Formula & Space group & Method & Unit-cell edge length a [Å] & Lattice parameter b [Å] & Lattice parameter c [Å] & Mass density [g/cm³] & Mean nearest-neighbour (NN) spacing [Å] \\
\hline
orthorhombic Hf2V2SiGe & Cmcm & DFT-r2SCAN & 5.206 & 14.27 & 5.206 & 9.609 & 2.620 \\